DFT results

| Compound | Space group | Case | Functional | Remark | Maximum zone-center phonon frequency (no LO-TO splitting) [1/cm] |
|---|---|---|---|---|---|
| BaSr2CaS4 | P2/m | - | DFT (PBEsol) | without LO-TO splitting | 261 |
| AgCoSc₂ | P4/mmm, No. 123 | - | HSE06 hybrid DFT | without LO-TO splitting | 251 |
| HfSnSiGeO₇ | P1, No. 1 | uniaxial strain ∥ [001]: -3.6% | r2SCAN meta-GGA | without LO-TO splitting | 949 |
| CoRu₂ | P6₃/mmc, No. 194 | - | SevenNet-l3i5 (machine-learned potential) | without LO-TO splitting | 235 |
| Al₄Ag | R-3m, No. 166 | uniaxial strain ∥ [11-20]: -2% | DFT (PBEsol) | without LO-TO splitting | 325 |
| CdPb₃Te₄ | P4/mmm, No. 123 | - | DFT (PBEsol) | without LO-TO splitting | 119 |
| WSe₃ (tungsten triselenide) | Pm-3m, No. 221 | biaxial ε_∥ = +0.8%, (001) plane | SOGGA11 | doubtful: the k-mesh, or the interpolation on it, may be too coarse; without LO-TO splitting | 222 |
| Ba3PtAu2Sb3 | R32 | on the lattice of Ba3PtAu2As3 | PET-OMat-S (machine-learned potential) | without LO-TO splitting | 219 |
| Pt₂Tl₄S₂TeSe | Cm, No. 8 | constrained to the Cs₄Pt₂S₂TeSe lattice | DFT (PBEsol) | without LO-TO splitting | 294 |
| GeP₂ (germanium diphosphide) | Pa-3, No. 205 | external pressure of 16 GPa | DFT-LDA | without LO-TO splitting | 523 |
| Co₂Al₃ | P-3m1, No. 164 | - | HSE06 hybrid DFT | without LO-TO splitting | 385 |
| SrB₂PtO₆ | R-3, No. 148 | biaxial ε_∥ = +2%, (11-20) plane | r2SCAN meta-GGA | without LO-TO splitting | 1270 |
| Ca2Ni3 | P-3m1 | - | HSE06 hybrid DFT | without LO-TO splitting | 286 |
| Ti2NbBi | P4/mmm | - | PET-OMat-S (machine-learned potential) | without LO-TO splitting | 235 |
| Bi₄Mg₅Sr | P-3m1, No. 164 | - | PET-OMAD-S (machine-learned potential) | without LO-TO splitting | 222 |
| Zn₂GeTe₄ | I-42m, No. 121 | uniaxial strain ∥ [100]: +0.75% | HSE06 hybrid DFT | without LO-TO splitting | 234 |